Computed values

amorphous indium zinc oxide with an atomic In:Zn ratio of 2:1, In atom (bonded to 6 O at 2.10 to 2.62 Å), defect-free, quenched sample 1; HSE06 on r2SCAN geometries (remark: such values missed their lab check, which had only other elements; a learned potential made the glass; the sign means little, as η is near 1); indium-115 quadrupolar coupling C_Q 209 MHz